r2SCAN+rVV10 predicts that an initially clean α-Al₂O₃(0001) slab in which 5.1 oxygen atoms per nm² have each been exchanged for 2 F (1.37 nm² surface cell) (remark: from a provisional projection) has a mean ICOHP of the intact back bonds to O before the modification (surface Al bonded to 1 F of the added atoms) of -5.31 eV and a mean ICOHP of the intact back bonds to O after the modification (surface Al bonded to 1 F of the added atoms) of -5.18 eV.